{"formula": "the reaction Ir(acac)3* → Ir(CH3C(O)CC(CH3)O)(acac)2* + H* on Ir(211) precovered with 5.5 H per nm²", "case": "1.82 nm² cell, acac: acetylacetonate", "xc": "harmonic transition-state theory on RPBE//rev-vdW-DF2", "remark": "may be too fast, as any rise to the separated fragments isn't counted; the reactant is unbound in this method, so this means little", "log10 k_fwd (s⁻¹) at 200 °C": 4.8, "log10 k_fwd (s⁻¹) at 300 °C": 6.3, "log10 k_fwd (s⁻¹) at 400 °C": 7.4}
{"formula": "monoclinic ZrO2(-111) ALD starting surface with 4.5 bridging hydroxyls (OH) per nm²", "case": "reaction O-H* + (O)2Zr(NMe2)2* → (O)3Zr(NMe2)* + HNMe2 (later ligand exchange; following O-H* + Zr(NMe2)4 → O-Zr(NMe2)3* + HNMe2 and then O-H* + O-Zr(NMe2)3* → (O)2Zr(NMe2)2* + HNMe2; the grafted Zr is bonded to four O of the surface), 1.33 nm² surface cell", "xc": "RPBE//r²SCAN+rVV10", "remark": "r2SCAN+rVV10 missed its lab check on barriers; may be largely strain; the path ends above the lowest product, and the step's own rise may be far lower", "overall energy barrier including desorption (largest rise from any state to a later one) [eV]": 1.09}
{"formula": "unsupported (01-11)-oriented slab of 6 cation layers from the P-3m1 hexagonal polymorph of La2O3", "case": "3.9 × 3.9 × 6.1 Å cell setting, 2×1 lateral supercell, uptake of 3 NH3 per 55 Å² of each surface", "xc": "one-shot HSE06 on r²SCAN+rVV10 orbitals and geometries", "remark": "not checked against measurements", "E_surf (mean of both faces, relative to the crystal and free NH3 at 0 K) [J/m2]": 0.21, "ΔE vs. bulk hexagonal (P-3m1) plus isolated NH3 at 0 K [meV per cation]": 60.8, "[E(slab + n NH3) − E(bare slab) − n E(NH3)]/n [eV]": -0.524}
{"formula": "2H-aluminium nitride", "case": "lithium-on-aluminum substitution neighboring a scandium-on-aluminum substitution, charge -1, spin 1/2, about Cs symmetry, nucleus: N with 3 Al at 1.82 to 1.85 Å and 1 Li at 1.95 Å, 3.21 Å from the atom with the most spin, mean of 2 alike", "xc": "DD-PBE0 on HSE06 geometries", "isotropic hyperfine parameter A_iso of ¹⁴N [MHz]": 4.30, "¹⁴N dipolar HFCC A_dip (A∥ = A_iso + 2A_dip) [MHz]": 2.84, "spin-up minus spin-down electron count in the atom's Voronoi cell [electrons]": 0.053}
{"formula": "inward diffusion of N at the Si/Ti-terminated TiSi(210) surface", "case": "axes b < c < a, the most weakly bound atom of an adsorbed layer of 5.1 N atoms/nm² (5 per cell), with the others left on the surface, from its most stable site up to 2.15 Å deep to that 2.15 to 4.3 Å deep", "xc": "RPBE + harmonic transition-state theory on rescaled rev-vdW-DF2 geometries and vibrations", "remark": "not checked against measurements", "log₁₀(k/s⁻¹) at 200 °C": -4.3, "log₁₀(k/s⁻¹) at 300 °C": -1.3, "log₁₀(k/s⁻¹) at 400 °C": 0.8}
{"formula": "bare W(110)", "case": "N atom (bonded to C and N, and to 2 W of the surface) of intact adsorbed benzotriazole, coverage 0.88 per nm²", "xc": "r²SCAN ΔSCF on r²SCAN+rVV10 geometries", "remark": "not checked against measurements", "core-level N 1s binding-energy shift (relative to N bonded to N and C in gaseous benzotriazole, after adding the adsorbate-free surface's work function) [eV]": -0.69, "initial-state part of the N 1s shift (relative to N bonded to N and C in gaseous benzotriazole, after adding the adsorbate-free surface's work function) [eV]": 2.73, "final-state (screening) part of the N 1s shift (relative to N bonded to N and C in gaseous benzotriazole, after adding the adsorbate-free surface's work function) [eV]": -3.42}
{"formula": "amorphous oxide with a metal composition of In:Ga:Zn = 1:3:6", "case": "O atom (bonded to 1 Ga and 2 Zn; to 1 In, 1 Ga and 1 Zn without the defect; 3.77 Å from the defect) at an O vacancy (charge +2; the missing O was bonded to 2 Ga and 2 Zn; nearest metals Zn at 2.1 Å, Ga at 2.5 Å, Zn at 2.5 Å, Ga at 3.3 Å and Ga at 3.3 Å)", "xc": "LAK on r²SCAN geometries", "remark": "such values missed their lab check; a learned potential made the glass; includes a lasting rearrangement of the glass", "C_Q (e²qQ/h) of ¹⁷O [MHz]": 4.18}
{"formula": "CH3CH2O adsorbed on Cl-precovered Mo(110) with 8.9 Cl atoms per nm²", "case": "surface cell area 1.12 nm²", "xc": "r²SCAN+rVV10//rev-vdW-DF2", "remark": "the same calculation in rev-vdW-DF2 missed its lab check on clean surfaces; the layer rearranges into a higher form than its reference, and a lower one may exist", "ΔE_f (vs. CH4(g), H2O(g), H2(g)) [eV]": 0.98, "shift in adsorption energy vs. the clean surface (positive if weaker) [eV]": 1.12}
{"formula": "bare GaN(10-10)", "case": "C atom (bonded to 3 H and C; one of 2 alike) of intact adsorbed AlMe2(OiPr), coverage 1.01 per nm²", "xc": "HSE06 ΔSCF on r²SCAN+rVV10 geometries", "remark": "its lab check passed, but had no case like this; at best metastable, as a reacted form is lower", "C 1s core-level binding energy (CLBE, from the surface's pre-adsorption vacuum level, aligned to one measured peak) [eV]": 289.50}
{"formula": "(2×2)-O/Ru(0001), 0.25 ML in hcp hollow sites", "case": "band of the C-C stretch of CH bonded to two C and Ru (the 3rd highest in wavenumber of 3 such; 3 modes per cell) at the reacting site after the step RuCp2 → C10H9Ru* + H* (RuCp2 dissociates at a C-H bond of a ring), cell area 1.0 nm²", "xc": "rev-vdW-DF2", "remark": "the product may have lower forms", "avg. bond length (stretching bonds) [Å]": 1.444}
{"formula": "α-aluminum(III) oxide", "sg": "R-3c", "case": "rhenium-on-aluminum substitution, charge +2, spin 1, about C1 symmetry, nucleus: O with 1 Re at 1.88 Å and 3 Al at 1.89 to 2.12 Å, 1.88 Å from the atom with the most spin", "xc": "DD-PBE0 on HSE06 geometries", "a_iso(¹⁷O) [MHz]": -0.92, "anisotropic part b of the ¹⁷O hyperfine interaction (A∥ = a_iso + 2b) [MHz]": -6.12, "e²qQ/h for ¹⁷O [MHz]": -2.42, "spin-up minus spin-down electron count in the atom's Voronoi cell [electrons]": 0.077}
{"formula": "gaseous ZrCl3(dmae)", "case": "name: trichloro(2-dimethylaminoethoxo)zirconium", "xc": "binary-encounter-Bethe (BEB) theory on Hartree-Fock orbitals with an ωB97M-V threshold", "remark": "not checked against measurements", "electron-impact ionisation rate coefficient for Maxwellian electrons at kT = 2 eV [m³/s]": 3.4e-16, "electron-impact ionisation rate coefficient for Maxwellian electrons at kT = 3 eV [m³/s]": 3.5e-15, "electron-impact ionisation rate coefficient for Maxwellian electrons at kT = 5 eV [m³/s]": 2.7e-14, "electron-impact ionisation rate coefficient for Maxwellian electrons at kT = 10 eV [m³/s]": 1.6e-13}
{"formula": "dinickel silicide", "sg": "Pnma", "case": "interstitial phosphorus (P(i)) diffusion, in its stable configuration P displaces Si and occupies its site, at the highest-energy transition state for 3D diffusion, P coordinated by 5 Ni and 2 Si", "xc": "r²SCAN", "remark": "rough, from a coarse k-mesh", "relaxation volume ΔV_rel [Å^3]": 21.4}
{"formula": "O vacancy near the interface of orthorhombic HfO2(100) on amorphous Al2O3", "case": "layer: amorphous Al2O3, distance from interface 2: 0.1 Å, bonded atoms: 2 Al + 2 Hf", "xc": "HSE06", "remark": "one site in one model", "total spin magnetisation in charge state 0 [μ_B]": 0.00, "shortest Al-Hf distance across the vacancy in charge state 0 [Å]": 2.93}
{"formula": "amorphous Ga-Zn-O with Ga:Zn = 2:1", "case": "O atom (bonded to 1 Ga and 2 Zn; 3.86 Å from the defect) at an O vacancy with one H 2.0 Å away (charge -1; as H on metal; the missing O was bonded to 2 Ga and 2 Zn; the metals nearest to the vacant site are Ga at 1.5 Å, Zn at 1.6 Å, Ga at 2.0 Å, Zn at 2.7 Å and Zn at 2.8 Å)", "xc": "HSE06 on r²SCAN geometries", "remark": "such values missed their lab check; a learned potential made the glass; metals trap two of the electrons", "C_Q (e²qQ/h) of ¹⁷O [MHz]": 5.33}
{"formula": "amorphous oxide with a metal composition of In:Ga:Zn = 3:1:2", "case": "O atom (bonded to 3 In and 1 Zn; 3.29 Å from the defect) at interstitial H (charge -1; as H on metal; nearest metals Zn at 1.6 Å, Zn at 1.8 Å, Zn at 3.0 Å, Zn at 3.6 Å and Ga at 3.7 Å)", "xc": "LAK on r²SCAN geometries", "remark": "such values missed their lab check; a learned potential made the glass; usually not the lowest form at this charge; includes a lasting rearrangement of the glass", "C_Q (e²qQ/h) of ¹⁷O [MHz]": -1.28}